DFT results

Q: What does r2SCAN give for Sb4Bi3Br3 in C2/m (P = 1 GPa)?
A: The calculated band gap is 0.0 eV.